Task: estimate the r²SCAN result for tetragonal Bi₂AuAgSr₂ [P4̄m2].
Answer: lattice constant a 5.054 Å, lattice constant c 7.152 Å, density 8.163 g/cm³, mean distance to the nearest neighbour 3.080 Å, shortest distance from Sr to its first shell of neighbours 3.073 Å and longest distance from Sr to its first shell of neighbours 3.119 Å

Q: What does HSE give for trigonal ZrLiCsF₆ [P312] (-1.5% biaxial strain in the (0001) plane)?
A: The lattice constant a is 5.422 Å, the lattice constant c is 6.593 Å, the density is 3.413 g/cm³, the mean distance to the nearest neighbour is 2.127 Å, the shortest distance from Li to its first shell of neighbours is 2.048 Å and the longest distance from Li to its first shell of neighbours is 2.048 Å.

Q: What does r²SCAN give for Zr2TiV6Mn3 [Immm]?
A: The lattice constant a is 4.274 Å, the lattice constant b is 8.841 Å, the lattice constant c is 9.008 Å, the density is 6.837 g/cm³, the mean distance to the nearest neighbour is 2.524 Å and the shortest distance from V to its first shell of neighbours is 2.440 Å.

Q: What does r²SCAN give for trigonal Zn₈NbMn₃ [P3m1] (at 5 GPa)?
A: The lattice constant a is 4.912 Å, the lattice constant c is 8.005 Å, the density is 7.752 g/cm³, the mean distance to the nearest neighbour is 2.549 Å, the shortest distance from Mn to its first shell of neighbours is 2.798 Å and the longest distance from Mn to its first shell of neighbours is 3.064 Å.